First-principles data

When the band of the Si-H stretch of SiH bonded to three Si (one mode per cell) at the reacting site after the step PH3(g) → PH2* + H* (at the two atoms of one dimer (bare Si and bare Si)) on clean, 2×1-reconstructed (001) face of silicon (cell covering 2.4 square nanometres) is calculated with r2SCAN+rVV10 (remark: the product may have lower forms), the harmonic wavenumber is 2164 cm-1, the anharmonic wavenumber (Morse estimate) is 2084 cm-1 and the harmonic wavenumber with D in place of H is 1557 cm-1.
We ran RPBE at r2SCAN's lattice on interstitial C in 4H-SiC [P63mc] (4H polytype, charge -1, Cs symmetry, local vibrational mode: the highest of 4, mainly a stretch of C-C) and found that its harmonic wavenumber is 1302 cm-1.
We ran r2SCAN meta-GGA on a sulfur–hydrogen defect pair (S_O–Hᵢ) in wurtzite zinc monoxide (charge +1, Cs symmetry, local vibrational mode: the 4th highest of 4 found about its light atoms, mostly of atoms other than the defect's H, in a phonon gap) (remark: its lab check passed, but had no case like this; further local modes may be missing) and found that its harmonic wavenumber is 327 cm-1, its harmonic wavenumber (D in place of the defect's H) is 323 cm-1 and its harmonic wavenumber (¹⁸O in place of ¹⁶O at an O 0.98 Å from the defect's H) is 316 cm-1.
When the band of the N-H stretch of hydrogen-bonded NH bonded to three Al (one mode per cell) at the reacting site after the step N-H* + HfCl4 → N-HfCl3* + HCl on AlN(10-10), with one NH2 on each top Al and one H on each top N (0.9 nm² cell) is calculated with r2SCAN+rVV10 (remark: noisy force constants; the product may have lower forms), the harmonic wavenumber is 3132 cm-1 and the harmonic wavenumber with D in place of H is 2289 cm-1.
We ran rev-vdW-DF2 on the band of the symmetric Si-Cl stretch of Cl bonded to Si (one mode per cell) at the reacting site after the step SiH2Cl2(g) → SiHCl2* + H* (at two bonded surface atoms (bare Ge and bare Ge)) on otherwise H-covered Ge(110) (1.4 nm² cell) (remark: the product may have lower forms) and found that its harmonic wavenumber is 493 cm-1.
We ran HSE06 at r2SCAN's lattice on Lu on Hf's site next to Si on Hf's site in monoclinic HfO2 [P21/c] (charge -1, C1 symmetry, local vibrational mode: the highest of 2, mainly a stretch of O-Si) (remark: its lab check passed, but had no case like this) and found that its harmonic wavenumber is 965 cm-1.
When the band of the bend of CH bonded to two C and Hf (the 2nd highest in wavenumber of 8 such; one mode per cell) at the reacting site after the step O-H* + Hf(MeCp)2Me(OMe) → O-Hf(MeCp)2(OMe)* + CH4 on α-Al₂O₃(0001) (hydroxylated, bridging OH: 15.3 nm⁻²) (cell covering 1.4 square nanometres) is calculated with r2SCAN+rVV10 (remark: such values missed their lab check in r2SCAN+rVV10; the product may have lower forms), the harmonic wavenumber is 1259 cm-1 and the harmonic wavenumber with D in place of H is 999 cm-1.
When a nitrogen-on-gallium antisite (N_Ga) in hexagonal gallium mononitride (charge +1, C3v symmetry, local vibrational mode: the highest of 5, 2-fold degenerate) is calculated with RPBE at r2SCAN's lattice (remark: may lie within the host's longitudinal optical band), the harmonic wavenumber is 769 cm-1.
We ran DFT (PBEsol) on the band of the antisymmetric C-H stretch of CH3 bonded to N (the lower in wavenumber of 2 such; one mode per cell) at the reacting site after the step N-H* + SiMe2(NMe2)2 → N-SiMe(NMe2)2* + CH4 on β-Si₃N₄(0001) with NH₂ and NH coverages of 6.0 and 6.0 nm⁻² (cell covering 1.5 square nanometres) (remark: such values missed their lab check in r2SCAN+rVV10; the product may have lower forms) and found that its harmonic wavenumber is 2915 cm-1.
We ran r2SCAN+rVV10 on the band of the rock of CH3 bonded to N (mixed with the antisymmetric N-C stretch of CH3 bonded to N; the 4th highest in wavenumber of 4 such; one mode per cell) at the reacting site after the step O-H* + SiMe2(NMe2)2 → O-SiMe2(NMe2)* + HNMe2 on (101)-oriented alpha-cristobalite SiO₂ with 4.9 Q3 Si-OH surface sites per nm² (cell covering 1.6 square nanometres) (remark: such values missed their lab check in r2SCAN+rVV10; the product may have lower forms) and found that its harmonic wavenumber is 1073 cm-1 and its harmonic wavenumber with D in place of H is 828 cm-1.
When gaseous WBr3 (name: tungsten tribromide) is calculated with ωB97X-D3(BJ), the harmonic wavenumber (mode 1 of 6 in ascending order) is 50 cm-1, the harmonic wavenumber (mode 2 of 6 in ascending order) is 62 cm-1, the harmonic wavenumber (mode 3 of 6 in ascending order) is 63 cm-1, the harmonic wavenumber (mode 4 of 6 in ascending order) is 254 cm-1, the harmonic wavenumber (mode 5 of 6 in ascending order) is 308 cm-1 and the harmonic wavenumber (mode 6 of 6 in ascending order) is 308 cm-1.
We ran PBEsol at r2SCAN's lattice on a carbon–carbon defect pair (C_N–C_N) in sinoite (disilicon dinitride oxide) (charge +2, C1 symmetry, local vibrational mode: the highest of 2, shared by the defect's C and C) (remark: its lab check passed, but had no case like this; the structure may be metastable in r2SCAN; may lie within the host's longitudinal optical band) and found that its harmonic wavenumber is 1284 cm-1.
When a gain peak (mostly the O-H stretch of weakly hydrogen-bonded OH bonded to two Zr) in the infrared difference spectrum (after less before, reacting groups only, field normal to the surface, 20 cm-1 line width) of the step O-H* + MoO2Cl2 → O-MoO2Cl* + HCl on hydroxylated (-111) surface of monoclinic ZrO₂ with 4.5 bridging OH groups per nm² (cell covering 1.3 square nanometres) is calculated with r2SCAN+rVV10 (remark: such values missed their lab check in r2SCAN+rVV10; the product may have lower forms), the harmonic wavenumber is 3682 cm-1.
We ran DFT (PBEsol) on the band of the skeletal bend at S bonded to C and three Mo (mixed with the Mo-S stretch of S bonded to C and three Mo; skeletal bend at Mo bonded to 10 Mo and S; one mode per cell) at the reacting site after the step EtSH → SEt* + H* (EtSH dissociates at a bond to H) on bare Mo(110) (1.1 nm² cell) (remark: such values missed their lab check in r2SCAN+rVV10; the product may have lower forms) and found that its harmonic wavenumber is 382 cm-1.
We ran r2SCAN meta-GGA on the oxygen self-interstitial (Oᵢ) in bixbyite diindium trioxide (charge +1, C1 symmetry, local vibrational mode: the only one, mainly a stretch of O-O) (remark: its lab check passed, but had no case like this) and found that its harmonic wavenumber is 1045 cm-1, its harmonic wavenumber (¹⁸O in place of ¹⁶O at the defect's O) is 1016 cm-1 and its harmonic wavenumber (¹⁸O in place of ¹⁶O at an O 1.36 Å from the defect's O) is 1016 cm-1.
We ran rev-vdW-DF2 on the band of the bend of OH bonded to three Mg (the higher in wavenumber of 2 such; 4 modes per cell) at the reacting site after the step O-H* + HfCl4 → O-HfCl3* + HCl on hydroxylated MgO(111), with 13.1 bridging OH per nm² (cell covering 0.9 square nanometres) (remark: such values missed their lab check in r2SCAN+rVV10; the product may have lower forms) and found that its harmonic wavenumber (intensity-weighted mean) is 736 cm-1.